Simulation summary

amorphous Ga-Zn mixed oxide with a molar Ga-to-Zn ratio of 1:2, Zn atom (bonded to 4 O; 3.80 Å from the defect) at an O vacancy holding two H (charge +2; as one H on metal and a hydroxyl; the missing O was bonded to 1 Ga and 3 Zn; nearest metals Ga at 1.7 Å, Zn at 2.3 Å, Zn at 2.8 Å, Zn at 3.0 Å and Zn at 3.4 Å); r2SCAN meta-GGA (remark: not checked against measurements; a learned potential made the glass; without the cell's charged background, about 0.2 eV higher per unit of positive charge; with the core hole its sign may differ); initial-state Zn 1s binding-energy shift (relative to its element's mean in the defect-free film): 0.27 eV; initial-state Zn 1s binding-energy shift (relative to the same atom without the defect): -0.06 eV
amorphous In-Zn oxide (In:Zn = 1:5), Zn atom (neighbours O at 1.98, 1.98 and 2.00 Å; H at 1.69 Å; nearest metal Zn at 2.92 Å; 1.69 Å from the defect) at an O vacancy holding two H (charge +2; as one H on metal and a hydroxyl; the missing O was bonded to 2 In and 2 Zn; nearest metals Zn at 1.9 Å, Zn at 1.9 Å, In at 2.6 Å, In at 2.9 Å and Zn at 3.3 Å); r2SCAN meta-GGA (remark: not checked against measurements; a learned potential made the glass; without the cell's charged background, about 0.2 eV higher per unit of positive charge; with the core hole its sign may differ); initial-state Zn 1s binding-energy shift (relative to its element's mean in the defect-free film): 0.40 eV; initial-state Zn 1s binding-energy shift (relative to the same atom without the defect): 0.57 eV